Calculated properties

When FeNi3Si2 in No. 164 is calculated with WC, the net magnetic moment is 0.16 μB/atom.

We ran DFT (PBEsol) on LaNbSe4 in No. 115 and found that its volume is 25.0 Å³/atom.

When ordered In0.5Ga0.5As in No. 8 (-1% (001) biaxial strain) is calculated with DFT (PBEsol), the energy relative to the unstrained cell is 2.096 meV/atom and the mean in-plane stress, positive in tension is -1.276 GPa.

We ran DFT (PBE) on Ti3AlB in No. 221 and found that its density of states within about 0.2 eV of the Fermi level is 0.614 states/eV per atom.

We ran SevenNet-l3i5 (machine-learned potential) on Ta2Cu in No. 123 (remark: doubtful: it relaxed to a cell whose proportions differ from the given one's by over 8%) and found that its volume is 18.3 Å³/atom.

When ordered LiTa0.5Nb0.5O3 in No. 38 (+1.5% (100) biaxial strain) is calculated with PET-OMat-S (machine-learned potential), the energy relative to the unstrained cell is 2.151 meV/atom and the mean in-plane stress, positive in tension is 1.562 GPa.

When ordered Ba0.5Ca0.5TiO3 in No. 99 is calculated with SevenNet-0+D3(BJ) (machine-learned potential), the volume is 12.3 Å³/atom.

When cubic TiO2 in No. 225 is calculated with SevenNet-0 (machine-learned potential), the shear modulus (Hill average) is 95.83 GPa, the Young's modulus (Hill average) is 256.5 GPa, the elastic constant C11 is 566.4 GPa, the elastic constant C12 is 112.9 GPa, the elastic constant C44 is 49.09 GPa and the Poisson's ratio (Hill average) is 0.338. In experiments on TiO2 (phase not stated), the shear modulus is 115 GPa and the Young's modulus is 290 GPa (ceramic). In experiments on TiO2 (rutile, P42/mnm), the Poisson's ratio is 0.28.

We ran PBE+D3 on In3Sr in No. 194 and found that its density of states within about 0.2 eV of the Fermi level is 0.607 states/eV per atom.

When La3NbO7 in No. 63 is calculated with revTPSS (remark: doubtful: it includes the strain energy of another functional's geometry), the formation energy is -3.24 eV/atom.

When a sheet of W3Se5S (+0.5% biaxial strain in its plane) is calculated with HSE06@PBE (remark: doubtful), the electron affinity is 3.06 eV.

We ran PBE+D3(BJ) on TaReS2Se2 in P3m1 and found that its volume is 19.0 Å³/atom.